monoclinic Sc3InS6 (C2/c) | r²SCAN | magnetic moment: 0.00 μ_B/atom
rhombohedral MgHgTeSe (R3m) | r2SCAN+rVV10 | magnetic moment: 0.00 μ_B/atom
rhombohedral CaPbTe2 (R-3m) | r2SCAN+rVV10 | magnetic moment: 0.00 μ_B/atom
orthorhombic TlHgAsS3 (Cmce) | r2SCAN+rVV10 | magnetic moment: 0.00 μ_B/atom